| compound | case | theory | remark | result |
|---|---|---|---|---|
| gaseous Co(CO)2 | name: dicarbonylcobalt | ωB97M-V//ωB97X-D3(BJ) | not checked against measurements; the double hybrid and the other functionals disagree; a ground state's spin is unsure; spin-contaminated | adiabatic EA 0.69 eV; vertical electron detachment energy of the anion 0.84 eV |
| hydrogenated amorphous silicon carbonitride (SiCN:H) with 39% H (modelled as Si36N22C28H54) | reaction Si-C + HCl → Si-Cl + H-C of one molecule with one Si-C bond, mean over 2 typical bonds | PBE0-D3(BJ) on r²SCAN+rVV10 geometries | barely checked against measurements; the glass is a bond-switching model; probably about 0.2 eV too low, to judge by coupled cluster on molecules; many such bonds gave no path; the molecule may have easier ways to react | energy of the activated complex relative to the free gas and the bare glass 1.91 eV; reaction barrier measured from the molecule's most stable state beside the bond 2.21 eV |
| magnesium-doped P6₃mc GaN with 1.39% substitution on the gallium sublattice (6.1×10²⁰ dopant atoms/cm³) | periodically repeated neutral dopants, lattice constants fixed at the undoped r2SCAN values, no SOC | TASK on r²SCAN geometries | the same calculation in HSE06 missed its lab check | Burstein–Moss shift ΔE_BM (undoped host, rigid bands, same hole concentration) 0.176 eV; m_opt (pristine host, rigid-band model, equal hole density) 1.43 m_e; unscreened plasma frequency ħω_p (rigid-band model of the undoped host, same hole density) 0.767 eV |
| unsupported (011) nanosheet comprising 8 cationic layers of orthorhombic Pca21-HfO2 | c as polar axis, positive polar surface decorated with Cl⁻ and negative one with H⁺, areal density 1 per 37 Å² each | r²SCAN+rVV10 | not checked against measurements | layer-resolved ECoN, cation layer 1 from the positive (P+) polar surface 5.5; layer-resolved ECoN, cation layer 2 from the positive (P+) polar surface 6.5; layer-resolved ECoN, cation layer 3 from the positive (P+) polar surface 6.8; layer-resolved ECoN, cation layer 4 from the positive (P+) polar surface 6.7; layer-resolved ECoN, cation layer 5 from the positive (P+) polar surface 6.8; layer-resolved ECoN, cation layer 6 from the positive (P+) polar surface 6.7 |
| wurtzite AlN containing 33.3 at.% gadolinium relative to total cations | (0001) epitaxial film, -2% biaxial strain, alloy modeled by one Al32Gd16N48 SQS | r²SCAN+rVV10 | the same calculation in HSE06 missed its lab check; 4f levels left out | calculated band-gap energy (counting any defect levels) 3.0 eV |
| interstitial H2O (molecular or as 2 OH) in a-In-Ga-Zn-O with In:Ga:Zn = 1:4:1 | at a site beside a void where it rests at charge 0 as two hydroxyls, with O bonded to In at 2.10 Å, In at 2.20 Å, and O bonded to Zn at 1.97 Å, In at 2.16 Å | DD-PBE0 | a learned potential made the glass; not checked against measurements, and a related check on crystals missed; one site in one model | dissociation energy ΔE_diss (intact molecule → two hydroxyls) -0.45 eV |
| an isolated pair of neutral Na and Mn atoms | lowest electronic state found, positive if the Mn end is positive | scalar-relativistic r²SCAN | - | μ(R = 2.8 Å) -1.33 D |
| (2,4-dimethylpentadienyl)(ethylcyclopentadienyl)ruthenium adsorbed on TiN(111), with a full layer of NH in the places of the next N | undissociated, 1.08 molecules/nm² | vdW-DF2 | not checked against measurements; an idealized termination | adsorption energy (negative if bound) -0.83 eV |
| a-SiO2, surface OH number density = 4.1 per nm² | etch step (*O)3SiF + H2O(g) → (*O)2SiF(OH) + *OH (H2O breaking the Si-O back bond), 1.45 nm² cell, Si site starting with one 1.59 Å bond to F and 1.60, 1.63 and 1.63 Å bonds to O | transition-state theory on ωB97M-V//r²SCAN+rVV10 | r2SCAN+rVV10 missed its lab check on barriers; one patch of a glass that a learned potential made; one site of one small amorphous model; the reference surface relaxed to a lower form; the surface is metastable, as it has a lower form | log10 r (r in s⁻¹ per free site) from the gas phase at 1 Torr, 250 °C -6.4; log10 r (r in s⁻¹ per free site) from the gas phase at 1 Torr, 600 °C -3.2; log10 of the first-order rate constant in s⁻¹ for reaction of the adsorbed reactant at 25 °C -12.7; log10 of the first-order rate constant in s⁻¹ for reaction of the adsorbed reactant at 250 °C -2.2; log10 of the first-order rate constant in s⁻¹ for reaction of the adsorbed reactant at 600 °C 3.3 |
| cyclo-C(CH2CH3)CH2CH2CH2CH2CH adsorbed on Ru(10-15) | - | detailed balance with unit sticking on optB88-vdW//rev-vdW-DF2 | the same calculation in rev-vdW-DF2 missed its lab check on binding energies | log10 k_des (s⁻¹) at 200 °C -4.0; log10 k_des (s⁻¹) at 300 °C -0.1; log10 k_des (s⁻¹) at 400 °C 2.6 |
| amorphous In-Ga-Zn-O (In:Ga:Zn = 1:1:2) | O atom (bonded to 1 In, 1 Ga and 2 Zn; 3.73 Å from the defect) at interstitial H (charge +1; as a hydroxyl; nearest metals Zn at 2.3 Å, In at 2.5 Å, Zn at 2.6 Å, In at 2.7 Å and Zn at 3.2 Å) | r2SCAN meta-GGA | such values missed their lab check; a learned potential made the glass | ¹⁷O quadrupole coupling C_Q (eQV_zz/h) -1.61 MHz; EFG tensor asymmetry 0.78 |
| one iridium atom on an unsupported, defect-free monolayer of 1T-PtSe2 | saddle-point geometry for through-sheet diffusion | r²SCAN+rVV10 | - | out-of-plane distance from the centre plane of the sheet 0.50 angstrom; Bader effective charge of Ir, positive for electron loss 0.21 e; site-projected moment of Ir (Hirshfeld scheme) 0.34 μ_B; total spin moment M_tot 1 μ_B; shortest Ir-Se distance 2.31 angstrom; shortest Ir-Pt distance 2.60 angstrom |
| gaseous FeH2(CO)4⁺ | quartet, rearranged, cation of: tetracarbonyldihydridoiron | B2GP-PLYP-D3(BJ)//ωB97X-D3(BJ) | a ground state's spin is unsure | electronic energy difference E(doublet) − E(quartet) -0.33 eV |
| isolated neutral Re–Bi atom pair | lowest electronic state obtained, classical binary collision, repulsive part of the potential only, rhenium on bismuth at rest, incident energy in the lab frame | scalar-relativistic r²SCAN | not checked against measurements | nuclear stopping cross section per target atom at a projectile energy of 189 eV 578 eV Å²; nuclear stopping cross section per target atom at a projectile energy of 567 eV 1130 eV Å²; nuclear stopping cross section per target atom at a projectile energy of 1891 eV 2210 eV Å²; nuclear stopping cross section per target atom at a projectile energy of 5673 eV 3850 eV Å² |
| Ba-doped m-Hf0.5Zr0.5O2 (P21/c), 6.25 cat% Ba, with 3.12% compensating O vacancies | zero stress, one Hf15Zr15Ba2O62 special quasirandom structure (SQS) | r²SCAN+rVV10 | not checked against measurements | Hill-averaged bulk modulus 157 GPa; G_VRH 90 GPa |
| gaseous GeHMe | name: hydrido(methyl)germanium | ωB97M-V without VV10//ωB97X-D3(BJ) | - | dipole moment μ 0.65 D |